At the r²SCAN+rVV10 level, Tl2MgI2Cl2 (I4/mmm, #139) shows a magnetic moment of 0.0 μB/atom.

At the r²SCAN level, Li2MgH4 (Cmmm) shows a magnetic moment of 0.0 μB/atom.

According to r²SCAN, NaI2O4F3 (C2/m, #12) has a magnetic moment of 0.0 μB/atom.

According to r²SCAN+rVV10, InSbSe (P-3m1) has a magnetic moment of 0.0 μB/atom.